First-principles data

sphalerite-type GaN with Zn and Ta occupying 8.33% and 4.17% of the cation sublattice, respectively, stress-free, Ga42Zn4Ta2N48 SQS supercell, one configuration
functional: LDA
remark: not checked against measurements
E − E_wz: 44.2 meV per formula unit

layered hexagonal (held flat) Zn0.67Mg0.33O with uncompensated vacancies on 2.08% of the O sites, stress-free, one quasi-random Zn32Mg16O47 cell
functional: r2SCAN+rVV10
remark: not checked against measurements
E − E_wz: 46.3 meV per formula unit

AlN in the NaCl (B1) structure containing 16.7% magnesium and 8.33% vanadium on the metal sites, stress-free, Al36Mg8V4N48 SQS supercell, one configuration
functional: GGA-PBEsol
remark: the same calculation in r2SCAN+rVV10 missed its lab check
E − E_wz: 119.0 meV per formula unit

NaCl-type AlN with Sc substituting 33.3% of the cations, stress-free, Al32Sc16N48 SQS supercell, one configuration
functional: HSE06 on r2SCAN+rVV10 geometries
remark: the same calculation in r2SCAN+rVV10 missed its lab check
E − E_wz: 49.7 meV per formula unit

cubic zinc-blende GaN with Hf substituted on 18.8% of the cation sites and 6.25% of the cation sites left vacant for charge compensation, stress-free, Ga36Hf9N48 SQS supercell, one configuration
functional: r2SCAN+rVV10
remark: not checked against measurements
E − E_wz: 49.2 meV per formula unit

zb-Al0.67Sc0.33N:In with In on 2.08% of cation sites, stress-free, Al31Sc16InN48 SQS supercell, one configuration
functional: GGA-PBEsol
remark: not checked against measurements
E − E_wz: 95.3 meV per formula unit

GaN in the NaCl (B1) structure containing 12.5% magnesium and 12.5% silicon on the metal sites, stress-free, Ga36Mg6Si6N48 SQS supercell, one configuration
functional: LDA
remark: the same calculation in r2SCAN+rVV10 missed its lab check
E − E_wz: 673.6 meV per formula unit

AlN in the NaCl (B1) structure containing 4.17% calcium and 4.17% silicon on the metal sites, stress-free, Al44Ca2Si2N48 SQS supercell, one configuration
functional: r2SCAN+rVV10
remark: this method missed its lab check
E − E_wz: 350.2 meV per formula unit

h-BN-like Al0.67Sc0.33N with 6.25% Si and 2.08% compensating vacancies on the cation sublattice, constrained to be planar, stress-free, Al28Sc16Si3N48 SQS supercell, one configuration
functional: r²SCAN
remark: not checked against measurements
E − E_wz: 120.7 meV per formula unit

cubic (zinc blende) Al0.75Sc0.25N with 8.33% cation substitution by Zn and 8.33% anion substitution by O, stress-free, Al32Sc12Zn4N44O4 SQS supercell, one configuration
functional: GGA-PBEsol
remark: not checked against measurements
E − E_wz: 89.2 meV per formula unit

NaCl-type AlN with Sc substituting 33.3% of the cations, stress-free, Al32Sc16N48 SQS supercell, one configuration
functional: r²SCAN
remark: the same calculation in r2SCAN+rVV10 missed its lab check
E − E_wz: 147.4 meV per formula unit

NaCl-type AlN with B substituting 16.7% of the cations, stress-free, Al40B8N48 SQS supercell, one configuration
functional: LDA
remark: the same calculation in r2SCAN+rVV10 missed its lab check
E − E_wz: 366.2 meV per formula unit

zb-AlN:In with In on 50% of cation sites, stress-free, Al24In24N48 SQS supercell, one configuration
functional: HSE06 on r2SCAN+rVV10 geometries
remark: not checked against measurements
E − E_wz: 20.0 meV per formula unit

NaCl-type AlN with Yb substituting 33.3% of the cations, stress-free, Al32Yb16N48 SQS supercell, one configuration
functional: LDA
remark: the same calculation in r2SCAN+rVV10 missed its lab check
E − E_wz: 177.9 meV per formula unit

Ti/C co-doped AlN (4.17% Ti on metal sites, 4.17% C on anion sites) constrained to the flat-layered hexagonal geometry, stress-free, Al46Ti2C2N46 SQS supercell, one configuration
functional: r2SCAN+rVV10
remark: not checked against measurements
E − E_wz: 194.2 meV per formula unit

GaN in the NaCl (B1) structure containing 25% zinc and 12.5% niobium on the metal sites, stress-free, Ga30Zn12Nb6N48 SQS supercell, one configuration
functional: GGA-PBEsol
remark: the same calculation in r2SCAN+rVV10 missed its lab check
E − E_wz: 559.7 meV per formula unit

zb-AlN:B with B on 6.25% of cation sites, stress-free, Al45B3N48 SQS supercell, one configuration
functional: r2SCAN+rVV10
remark: not checked against measurements
E − E_wz: 45.2 meV per formula unit

layered hexagonal phase of AlN containing zinc at 4.17% and titanium at 4.17% of the cation sites, constrained to stay flat, stress-free, Al44Zn2Ti2N48 SQS supercell, one configuration
functional: LDA
remark: not checked against measurements
E − E_wz: 163.0 meV per formula unit

AlN in the NaCl (B1) structure containing 4.17% zinc and 2.08% tantalum on the metal sites, stress-free, Al45Zn2TaN48 SQS supercell, one configuration
functional: r²SCAN
remark: the same calculation in r2SCAN+rVV10 missed its lab check
E − E_wz: 352.1 meV per formula unit

layered hexagonal phase of AlN containing calcium at 16.7% and vanadium at 8.33% of the cation sites, constrained to stay flat, stress-free, Al36Ca8V4N48 SQS supercell, one configuration
functional: LDA
remark: not checked against measurements
E − E_wz: 172.5 meV per formula unit

zinc blende ZnO with Cd on 16.7% of the cation sites, stress-free, one quasi-random Zn40Cd8O48 cell
functional: r²SCAN
remark: not checked against measurements
E − E_wz: 18.8 meV per formula unit

rock salt AlN with Sc on 16.7% of the cation sites, stress-free, one quasi-random Al40Sc8N48 cell
functional: HSE06 on r2SCAN+rVV10 geometries
remark: the same calculation in r2SCAN+rVV10 missed its lab check
E − E_wz: 192.3 meV per formula unit

zb-AlN:Cr with Cr on 25% of cation sites, stress-free, Al36Cr12N48 SQS supercell, one configuration
functional: r2SCAN+rVV10
remark: not checked against measurements; a structure has almost no gap, so the k-mesh may be too coarse; an electronic state is unsure
E − E_wz: 17.2 meV per formula unit

zinc blende AlN with Mg on 2.08% of the cation sites and O on 2.08% of the anion sites, stress-free, one quasi-random Al47MgN47O cell
functional: r2SCAN+rVV10
remark: not checked against measurements
E − E_wz: 49.8 meV per formula unit